First-principles data

formula  symmetry  system  functional  remark  result
hexagonal SrCuBi  No. 187  Te-on-Bi substitution (Te_Bi), 1 in 8  DFT (PBEsol)  -  substitution energy -0.87 eV
trigonal TiCoSi  No. 157  W-on-Si substitution (W_Si) (next to 6 Co and 3 Ti), 1 in 9  HSEsol+SOC  -  density of states within about 0.4 eV of the Fermi level 0.360 states/eV per atom
tetragonal Th2Pd2In  No. 127  neutral Th antisite on the Pd site (Th_Pd), 30-atom cell  DFT (r2SCAN)  -  mean outward shift of the defect site's first shell of neighbours 0.123 Å; largest shift of a host atom 0.168 Å
tetragonal CaZr4Zn5  No. 123  (110) surface plane, 4.7 Å film  r2SCAN+SOC  -  density of states within about 0.2 eV of the Fermi level 0.983 states/eV per atom
rhombohedral K2Na2HgAs2  No. 166  (11-20) surface plane, 5.3 Å film  r2SCAN+D3(BJ)-ATM  -  ionization potential 3.02 eV
hexagonal In2Se  No. 194  (0001) surface plane, 11.3 Å film  DFT-LDA  -  calculated band gap 0.00 eV
CsPtF6  R-3m  -  BLYP  -  density of states within about 0.2 eV of the Fermi level 1.654 states/eV per atom
tetragonal LaHf2Ir2  No. 139  (100) surface plane, 4.5 Å film  vdW-DF  -  work function 2.94 eV
rhombohedral Mg2Cd4ZnSe7  No. 160  neutral missing Se atom (v_Se) (site 4 of 7), 42-atom cell, from the pure elements  vdW-DF-C09  doubtful: it includes the strain energy of another functional's geometry  formation energy 2.85 eV
monoclinic RbSiH3  No. 11  (001) surface plane, 13.2 Å film  DFT (PBEsol)  -  electron affinity 2.32 eV
triclinic NaMoO2  No. 2  -  DFT (PBEsol)  -  density of states within about 0.4 eV of the Fermi level 0.016 states/eV per atom
rhombohedral HgMnO3  No. 148  neutral Mn self-interstitial (Mn_i), 30-atom cell  DFT (r2SCAN)  -  largest shift of a host atom 0.299 Å
rhombohedral CaMgY2Au4  No. 166  Cd-on-Ca substitution (Cd_Ca), 1 in 4  vdW-DF2  doubtful: it includes the strain energy of another functional's geometry  substitution energy 0.85 eV
triclinic Hf2Zr2S5Te3  No. 1  neutral missing Te atom (v_Te) (site 3 of 3), 24-atom cell, from the pure elements  vdW-DF3-opt2  doubtful: it includes the strain energy of another functional's geometry  formation energy 2.97 eV
chalcopyrite AgInS2  -  Ta-on-In substitution (Ta_In), 1 in 8  DFT (PBEsol)  -  substitution energy 0.92 eV
tetragonal Fe3Co3Pt2Ni2  No. 99  -  DFT (r2SCAN)  -  bulk modulus 215 GPa
Mg2SeI2  -  S substituting for Se in a sheet, 1 in 7  hybrid DFT (HSE06)  -  substitution energy -0.09 eV
KAuTe  P63/mmc  Pb substituting for Au, 12.5% Pb  DFT (r2SCAN)  -  lattice constant a 4.768 Å; lattice constant c 9.912 Å; mean distance from the doped site to its 3 nearest neighbours 3.035 Å; change in volume per atom 3.598 %
orthorhombic Ir2RhAl8  No. 71  -  DFT (PBEsol)  -  volume 14.9 Å³/atom
In7GaP6Sb2  Cm  Ge substituting for In (site 4 of 5), 1 in 14  hybrid DFT (HSE06)  -  calculated widest gap near the Fermi level 0.579 eV; calculated gap between filled and empty levels 0.000 eV
WHfTe2S2  Cm  -  r2SCAN+rVV10  -  bulk modulus 40 GPa
Rh4Co5  I4/mmm  -  DFT (PBEsol)  -  bulk modulus 243 GPa
cubic Gd4RhIn  No. 216  neutral Gd self-interstitial (Gd_i), 24-atom cell  DFT (PBEsol)  -  density of states within about 0.4 eV of the Fermi level 1.395 states/eV per atom; spin polarisation near the Fermi level -34.66 %; net spin moment of the cell 123.3 μB; largest spin moment on one atom 7.191 μB
tetragonal Ru2NiCu  No. 123  Mn-on-Cu substitution (Mn_Cu), 1 in 9  SevenNet-0 (machine-learned potential)  -  substitution energy -0.17 eV